- cubic AlSb: optB88-vdW calculated band gap 1.21 eV; vs experiment: band gap = 1.58 eV (indirect)